Simulation summary

r²SCAN on r²SCAN+rVV10 geometries gives the reaction Zn-O + H2 → Zn-H + H-O of one molecule with one Zn-O bond in amorphous InGaZnO₄ network (single 2.05 Å bond chosen for low ETS, 4 O around the attacked Zn, 2 Ga and 2 Zn around the leaving O, whose other bonds make 99°, 113° and 126° with this one) (remark: barely checked against measurements; a learned potential made the glass; other bonds change too; probably about 0.2 eV too low, to judge by coupled cluster on molecules; the search is unsure in glasses with a metal; reducing the cations instead may be far more favourable) an energy of the transition state with respect to the separated reactants (free molecule and glass) of 0.95 eV and an energy barrier relative to the most stable pre-reaction complex at the bond of 0.92 eV.
ωB97M-V//ωB97X-D3(BJ) gives gaseous NbF5(NHMe2) (name: (dimethylamine)pentafluoroniobium) a N 2p character of the vertically ionized orbital of 54 %, a H 1s character of the vertically ionized orbital of 19 %, a C 2p character of the vertically ionized orbital of 11 %, a F 2p character of the vertically ionized orbital of 8 % and an RMS radius of the vertically ionized orbital of 1.8 Å.
HSE06-D3(BJ)//r²SCAN+rVV10 gives the etch step Br2(g) → Br (on a further Ge) + Br (on a further Ge), with the surface's Ge-Ge and Ge-Ge parted, and Ge-H formed (the first reaction of Br2 near the Ge-Ge back bond of (*Ge)GeBr3) on Ge(111), with one H on each top Ge atom (1.25 nm² cell) (remark: r2SCAN+rVV10 missed its lab check on barriers; a lower path may exist; another bond may react more easily) an activation barrier relative to the adsorbed reactants of 0.95 eV, a barrier height relative to the separated reactants of 0.47 eV, an activation energy of the reverse reaction of 0.75 eV and an overall Ea (max. rise from any state to a later state) of 0.95 eV.
DFT-HSE06 predicts that the Kᵢ defect in rhombohedral dibismuth triselenide has a K–Se nearest-neighbour bond length for charge +1 of 2.97 Å.
DD-PBE0 on HSE06 geometries gives Hᵢ–Y_Zr in zircon-type ZrSiO₄ (q = -1, S = 1/2, approximately C1 symmetry) (remark: this charge is never the stable one) an integrated spin density summed over all H sites of 0.02 electrons, an integrated spin density summed over all O sites of 0.21 electrons, an integrated spin density summed over all Si sites of 0.02 electrons, an integrated spin density summed over all Y sites of 0.00 electrons and an integrated spin density summed over all Zr sites of 0.75 electrons.
RPBE//r²SCAN+rVV10 gives the reaction Zr(NEtMe)4 → Zr(NEtMe)3* + NEtMe* (dissociative adsorption) on Si(100)-p(2×2) buckled-dimer surface, adsorbate-free (A_cell = 1.18 nm²) (remark: not checked against measurements) a ΔE_ads of the pre-reaction complex (negative when bound) of -1.04 eV, a product energy relative to the isolated reactants of -0.46 eV and a ΔEr (separated reactants → product) at the best site found of -1.86 eV.
r²SCAN+rVV10//rev-vdW-DF2 predicts that the reaction Ru(Me-amd)2(CO)* → Ru(Me-amd)2* + CO* on Al/Ru-terminated RuAl(110) (Me-amd: N,N'-dimethylacetamidinate) (remark: the same calculation in rev-vdW-DF2 missed its lab check; the saddle has no imaginary mode on a rigid slab; the barrier may be too low, as DFT didn't follow the whole path; the slab's lower magnetic state isn't used) has a forward activation barrier from the adsorbed reactant of 0.17 eV.
r²SCAN+rVV10 predicts that an unsupported 8-cation-layer (011) slab cleaved from ferroelectric o-HfO₂ (Pca21) (bulk polarization along c, 1×2 supercell, F⁻ bound to the positive termination and F in place of O on the negative one, 1 of each per 74 Å² cell) (remark: not checked against measurements; includes the effect of the field from its faces' net charge; the bare film is only metastable) has a formation energy per surface charge pair from the bare film and HF, with H₂O as byproduct (negative values are favorable) of -4.690 eV.
HSE06 ΔSCF on r²SCAN geometries gives La_Hf–C_O in hafnium zirconate (space group Pc) (polar orthorhombic phase, Hf and Zr in alternate (001) planes, charge -1, on the O site with 2 Hf at 2.12 to 2.24 Å and 2 Zr at 2.15 to 2.26 Å, atom: Hf with 6 O at 2.02 to 2.26 Å and 1 C at 2.13 Å, 2.1 Å from the defect) (remark: such values missed their lab check, which had only other elements; the frozen core may make Hf's shifts 10 to 20% too large) a Hf 4f core-level shift relative to the perfect crystal of -1.01 eV.
RPBE on r²SCAN geometries predicts that the Os_Ta defect in tantalum(III) nitride (space group P-6m2) (remark: not checked against measurements) has a heat of solution of osmium (references: bulk Os and bulk Ta) of 4.55 eV.
DFT-r2SCAN gives Ti substituting for Al at the NiAl(110)/Ta-terminated WC-type TaN(0001) coincidence interface (on the highest-compression Al site, 1 solute per 1.51 nm², 13:20 surface-cell ratio, 16.1° in-plane rotation, TaN under 1.5% and -0.6% strain) (remark: not checked against measurements; an idealized interface, with no sites tried inside the TaN) an impurity segregation energy with respect to a substitutional lattice site in bulk NiAl (negative if bound) of 0.29 eV.
transition-state theory on r²SCAN+rVV10 predicts that one He atom in amorphous GeSe network (in the limiting constriction of one cell, whose centre lies 2.15 Å from the nearest atom of the undistorted network, shortest contact 2.60 Å for He···Se) (remark: not checked against measurements; a learned potential made the glass; uncertain by an order of magnitude or more; a real film may be far more permeable) has a log₁₀ gas permeability in mol·m/(m²·s·Pa), that cell, dilute limit, 25 °C of -23.5, a log₁₀ gas permeability in mol·m/(m²·s·Pa), that cell, dilute limit, 200 °C of -19.7 and a log₁₀ gas permeability in mol·m/(m²·s·Pa), that cell, dilute limit, 400 °C of -17.8.
DFT-r2SCAN predicts that an Ir atom dissolved interstitially in amorphous CaMgSi₂O₆ (q = +3, EF = Eg/2 above the VBM, average of the lowest-energy sites of all cells) (remark: not checked against measurements; a learned potential made the glass) has a solution energy relative to bulk Ir of 5.07 eV and an incorporation energy relative to an isolated Ir atom of -2.04 eV.
HSE06 on r²SCAN geometries gives beryllium interstitial at an a-type edge dislocation threading along [0001] in aluminium nitride (space group P6₃mc) (Burgers vector 1/3⟨11-20⟩, line along [0001], glide plane (1-100), core structure: 4 ring, one defect per 10.0 Å of line) (remark: not checked against measurements) a stable q (core site, EF − EV = Eg/2) of 0.00 e, an equilibrium charge state q in the bulk for EF = E_VBM + Eg/2 of 2 e, an ε(+2/+1) − E_VBM,bulk at the core of 1.92 eV, an ε(+1/0) − E_VBM,bulk at the core of 2.07 eV, an ε(0/-1) − E_VBM,bulk at the core of 3.23 eV and a charge transition level ε(+2/+1) in the bulk, relative to the VBM of 3.64 eV.
LAK on r²SCAN geometries gives a Ga atom (bonded to 4 O; 3.76 Å from the defect) at an O vacancy holding one H (charge -1; as H on metal; the missing O was bonded to 3 Ga; nearest metals Ga at 1.8 Å, Ga at 1.8 Å, Ga at 1.9 Å, Zn at 3.6 Å and Ga at 3.6 Å) in amorphous Ga-Zn oxide (Ga:Zn = 5:1) (remark: such values missed their lab check; a learned potential made the glass; metals trap two of the electrons) a nuclear quadrupole coupling constant C_Q of ⁷¹Ga of 19.6 MHz.
HSE06 (relaxed in HSE06) predicts that fluorine interstitial (F_i) in a-In-Ga-Zn-O with In:Ga:Zn = 2:3:1 (site where it relaxes to a fluoride ion in charge state -1, F coordinated to two Ga atoms at 1.99 and 1.99 Å, EF at the CBM, relative to ½F₂) (remark: a learned potential made the glass; not checked against measurements; one site in one model; may include the glass's own relaxation) has a formation energy in charge state -1 of -3.16 eV.
rev-vdW-DF2 predicts that an ordered monolayer of the thiol C6H6S (R-SH → RS* + ½ H2, R = phenyl) on pristine (111) facet of Ir (grafting density 3.93 molecules/nm², 2 per simulation cell) (remark: this kind of calculation missed its lab check) has a d_SAM (top uncoated-surface atom to top adsorbate atom, excl. H) of 5.3 Å.
r²SCAN+rVV10 predicts that an orthorhombic (Pca2_1) Hf₀.₅Zr₀.₅O₂(001) ferroelectric capacitor with Ti-terminated TiN(111) electrodes at zero bias (8 cation planes thick, ordered alloy, rock-salt TiN strained to fit the film, abrupt single-domain model, polarization counted from cubic fluorite, with W in place of the metal of the electrode's first plane at its top interface, at the top electrode) (remark: this method missed its lab check; includes any change in the interface's bonding) has a ΔφBn on switching P from pointing toward the electrode to pointing away from it of -0.27 eV and an effective electrode screening length (λ_eff) of -0.023 Å.
r²SCAN+rVV10 gives monolayer GaSe on a polar monolayer of α-In2Se3-type Al2Se3 (1×1 on 1×1 cells, the polar layer strained to fit, the polar layer's dipole towards GaSe, which lies on its fourfold side) (remark: not checked against measurements) an interlayer E_bind of 14.69 meV/Å², a van der Waals gap (distance between facing atomic planes) of 3.330 Å, a vacuum-to-vacuum electrostatic potential step (top minus bottom) of 1.875 V and a sheet density of electrons donated to GaSe by the polar layer of 1.79 ×10¹² cm⁻².
LDA on PBEsol geometries gives random substitution of copper by cobalt in copper dialuminide (space group I4/mcm) (Cu-site fraction 36%, overall site fraction 11.9/100) a DOS at EF of 0.44 states/(eV atom).
HSE06 on r²SCAN geometries predicts that an O atom (bonded to 2 In and 2 Zn; 3.40 Å from the defect) at interstitial H (charge -1; as a hydroxyl; nearest metals In at 2.2 Å, Zn at 2.3 Å, Zn at 2.3 Å, Zn at 2.5 Å and Zn at 2.8 Å) in amorphous In-Zn oxide (In:Zn = 1:1) (remark: such values missed their lab check; a learned potential made the glass; it may ionize in a larger cell; metals trap two of the electrons, and in HSE06 such forms are almost never as stable as charge +1) has a ¹⁷O quadrupolar coupling constant C_Q of 4.60 MHz.
harmonic transition-state theory on RPBE//rev-vdW-DF2 gives the reaction cyclo[CH(O)CHCHCHCHCH]* → CHCHCHCHCHCHO* on Rh(100) a 200 °C forward rate constant, log10(k/s⁻¹) of 4.4, a 300 °C forward rate constant, log10(k/s⁻¹) of 6.0, a 400 °C forward rate constant, log10(k/s⁻¹) of 7.0 and a log10(k_−1/s⁻¹), reverse step, T = 300 °C of 1.6.
harmonic transition-state theory on optB88-vdW//rev-vdW-DF2 predicts that the reaction Al(N(CH₃)₂)3* → Al(N(CH₃)₂)2* + N(CH₃)₂* on Al/Sc-terminated Al₃Sc(111) precovered with 7.9 Br per nm² (slab cell with a surface area of 2.03 nm²) (remark: the same calculation in rev-vdW-DF2 missed its lab check on clean surfaces' barriers; the surface itself rearranges; the layer rearranges into a higher form than its reference, and a lower one may exist; only an estimate, as no saddle converged; may be too fast, as any rise to the separated fragments isn't counted) has a 200 °C forward rate constant, log10(k/s⁻¹) of -10.9, a 300 °C forward rate constant, log10(k/s⁻¹) of -7.1, a 400 °C forward rate constant, log10(k/s⁻¹) of -4.4 and a log10(reaction probability per collision from the gas) at 300 °C, site blocking by the layer ignored of -16.0.
RPBE//rev-vdW-DF2 gives the reaction NiCp(NO)(g) + 2 SiH3N(CH3)2(g) → NiSi2(s) + 2 CH3NCH2(g) + 3/2 C2H2(g) + HCN(g) + CO(g) + 9/2 H2(g) (remark: this method missed its lab check, putting depositions too far uphill) an electronic energy of reaction of 4.55 eV, a reaction free energy at 200 °C with each gas at 1 bar of -0.84 eV, a reaction free energy at 300 °C with each gas at 1 bar of -1.79 eV and a reaction free energy at 400 °C with each gas at 1 bar of -2.75 eV.
HSE06 ΔSCF gives an O atom (bonded to 3 Al at 1.73 to 1.87 Å; 2.4 Å from the defect's centre; 2.0 Å into the amorphous Al2O3 from the interface) at an O vacancy (charge +2; 1.0 Å into the amorphous Al2O3 from the interface) in a stack of a-Al₂O₃/β-Ga₂O₃(-201) (remark: atoms' shifts narrowly missed their lab check; one small model of the interface; the glass has partly ordered) a defect-induced shift in the O 1s binding energy of the same atom of 1.43 eV.
DFT-HSE06 gives N on O's site next to N on O's site in HfSiO4 (space group I41/amd) (charge +1, spin 1/2, about C1 symmetry, nucleus: N with 1 N at 1.37 Å, 1 Si at 1.78 Å and 1 Hf at 2.14 Å, part of the defect and with the most spin) (remark: a lower, rearranged state exists) a smallest-magnitude principal value of the ¹⁴N hyperfine tensor of -2.45 MHz, a principal component of A(¹⁴N) with the second-largest magnitude of -3.39 MHz, a ¹⁴N HFC tensor principal value of greatest magnitude of 90.8 MHz and a core contribution to A_iso(¹⁴N) of -30.9 MHz.
DFT-PBEsol gives random substitution of silicon by fluorine in titanium disilicide (space group Fddd) (Si-site fraction 4%, overall site fraction 2.9/100) an atomic RMSD from ideal lattice sites of 0.12 Å and a maximum principal strain of any cell against the equal-volume ideal crystal, uncertainty up to 2 percentage points of 0.5 %.
DFT-HSE06 predicts that Ge_Ga–C_O in beta-gallium sesquioxide (space group C2/m) (lowest-energy configuration for each charge state) (remark: the supercell may bias an open shell's anisotropy; not checked against measurements) has a slope of the defect formation energy versus biaxial strain in the (001) plane (tensile positive) for charge state 0 of -116 meV/% and a strain derivative of the defect formation energy under uniaxial tension along [100], charge state 0 of -20 meV/%.
ωB97M-V/SMD//B3LYP-D4 gives the second intermediate in the aqueous cleavage of the Si-C bond of SiH-CH2 at a corner of the cage Si4(CH2)6, whose other corners bear H (a cluster model of SiC) by acid hydrolysis with H3O⁺ (3 further explicit waters, etchant at 1 mol/L, dissociative path; at this point: with the bond broken and nothing in its place) a WBI(Si–C_leaving) of 0.15, an IAO charge on the central Si atom of 1.37 e and an IAO charge on the leaving C of -0.87 e.
RPBE at r²SCAN's lattice gives V_N–C_B in boron nitride (space group F-43m) (charge +1, C3v symmetry, atom: the defect's C, with 3 N as neighbours) a highest local vibrational mode (LVM) frequency with only this atom allowed to move of 910 cm^-1.
DFT-r2SCAN predicts that hafnium disilicide (space group Cmcm) (C49 phase (c < a < b setting), (010)[001] shear, remaining stress components relaxed to zero) has a Hf-Si bond length (most elongated bond of this type) under a shear strain of 0% of 2.785 Å, a Hf-Si bond length (most elongated bond of this type) under a shear strain of 1.4% of 2.800 Å, a Hf-Si bond length (most elongated bond of this type) under a shear strain of 3.5% of 2.825 Å, a Hf-Si bond length (most elongated bond of this type) under a shear strain of 7% of 2.875 Å, a Hf-Si bond length (most elongated bond of this type) under a shear strain of 10.5% of 2.936 Å and a Hf-Si bond length (most elongated bond of this type) under a shear strain of 14% of 3.028 Å.
RPBE ΔSCF on r²SCAN+rVV10 geometries gives a C atom (in C8H20N2Si; bonded to 2 H, N and C; C-N 1.49 Å, C-C 1.52 Å) of reacted SiH2(NEt2)2 (split into C8H21N2Si (on Mo) and H (on Mo)) on pristine molybdenum (110) substrate (adsorbate coverage of 0.65 per nm²) (remark: its lab check passed, but had no case like this; other products may be lower) an EB(C 1s) (EF = 0, calibrated to one experimental line) of 285.88 eV.